Task: estimate the B3PW91 result for a neutral As monovacancy (next to 4 Al) in Al3As2InP2 [No. 156] (32-atom cell).
Answer: computed HOMO-LUMO gap 0.000 eV

Q: What does DD-RSH-CAM give for Pd at the Fe position in rhombohedral BFO [No. 161] (1 in 6)?
A: The computed HOMO-LUMO gap is 0.000 eV, the net spin magnetic moment per cell is 4 μB and the maximum local spin moment is 4.337 μB.

Task: estimate the HSE06 result for a neutral Sn interstitial in Pb6Sn2Se7Te [Pm] (32-atom cell).
Answer: computed HOMO-LUMO gap 0.148 eV

Task: estimate the HISS result for neutral Pd on the Se site in Pd3Se4Y [No. 223] (32-atom cell).
Answer: computed HOMO-LUMO gap 0.000 eV